DFT results

TiBiFe2O6 in R3, +3% biaxial strain in the (0001) plane, other dimensions held
functional: CHGNet 0.3.0 (machine-learned potential)
ΔE vs. the undeformed cell: 19.56 meV atom⁻¹
⟨σ$_{∥}$⟩ (tension positive): 8.340 GPa

CoAl3 in Pm-3m, +1.5% uniaxial strain along [111]
functional: MEAM (force field)
ΔE vs. the undeformed cell: 1.647 meV atom⁻¹
σ (uniaxial, tension positive): 2.547 GPa

ZrO$_{2}$ (zirconium oxide) in Pca2$_{1}$, No. 29, uniaxial [001] strain of +2.4%, laterally clamped
functional: PET-OMAD-S (machine-learned potential)
ΔE vs. the undeformed cell: 7.468 meV atom⁻¹
σ (uniaxial, tension positive): 8.845 GPa

BiIn3O6 in R3, +1% biaxial strain in the (11-20) plane
functional: DFT-PBEsol
ΔE vs. the undeformed cell: 1.400 meV atom⁻¹
⟨σ$_{∥}$⟩ (tension positive): 1.849 GPa

famatinite-type Cu$_{3}$AsSe$_{4}$, +1.5% (100) biaxial strain, out-of-plane dimension fixed
functional: PET-OMAD-S (machine-learned potential)
ΔE vs. the undeformed cell: 4.149 meV atom⁻¹
⟨σ$_{∥}$⟩ (tension positive): 2.051 GPa

Cd2SeTe in R3m, +3% biaxial strain in the (0001) plane
functional: vdW-DF2
ΔE vs. the undeformed cell: 10.79 meV atom⁻¹
⟨σ$_{∥}$⟩ (tension positive): 1.545 GPa

TiSiO$_{4}$ (titanium orthosilicate) in Cmmm, No. 65, uniaxial strain ∥ [001]: +3%
functional: SevenNet-l3i5 (machine-learned potential)
ΔE vs. the undeformed cell: 9.360 meV atom⁻¹
σ (uniaxial, tension positive): 10.55 GPa

C2 N1 Nb1 Ti2 in I4mm, No. 107, uniaxial strain ∥ [100]: -1.5%
functional: PET-OMAD-S (machine-learned potential)
ΔE vs. the undeformed cell: 3.002 meV atom⁻¹
σ (uniaxial, tension positive): -6.330 GPa